When NiIr3 (P4/mmm) is calculated with DFT-r2SCAN, the unscreened Drude plasma energy is 7.64 eV, the lowest bare plasma energy over all polarisations is 7.18 eV, the plasmonic quality factor −ε1/ε2 at 633 nm is 0.68, the solar absorptance αs (opaque) is 21 %, the T_vis of a 10 nm film is 10 % and the energy width ΔE of the hyperbolic window is 0.00 eV.

When Ag3CuF6 (P21/c) is calculated with r²SCAN shifted to the HSE06 gap, the refractive index for 589 nm light polarised at an angle of 23° to the a-axis is 1.89, the nb(589 nm) is 2.25 and the index of refraction at 589 nm for light polarized 57° from the c-axis is 1.87.

We ran r²SCAN+rVV10 shifted to the HSE06 gap on LiBaCeTe3 (Cmcm) and found that its real part of the refractive index for E ∥ a at 589 nm is 2.66, its nb(589 nm) is 2.57 and its refractive index along the c axis at 589 nm is 2.61.

We ran DFT-r2SCAN on RhCu5 (Cmmm) and found that its dNN(Cu–Cu) is 2.50 Å and its minimum Rh–Cu interatomic distance is 2.56 Å.

When CaMn2O4 (Pnma) is calculated with r²SCAN+U, the Vzz(Ca) is -1.20 ×10²¹ V/m², the EFG asymmetry parameter η at the Ca site is 0.19, the Ca quadrupolar coupling constant CQ (absolute value) is 1.19 MHz and the highest Ca NQR frequency is 0.253 MHz.

We ran DFT-r2SCAN on Nb3V2W3 (Immm) and found that its mean atomic volume is 16.0 Å³/atom.

When Na2CdGe2S6 (Cc) is calculated with DFT-r2SCAN, the bulk elastic modulus is 26 GPa.

When C18H18N8NiO2 (P-1) is calculated with r²SCAN+rVV10, the Vzz(Ni) is -3.86 ×10²¹ V/m², the EFG asymmetry parameter η at the Ni site is 0.93, the Ni quadrupolar coupling constant CQ (absolute value) is 15.1 MHz, the highest Ni NQR frequency is 8.58 MHz, the Vzz(O) is -16.2 ×10²¹ V/m² and the EFG asymmetry parameter η at the O site is 0.81.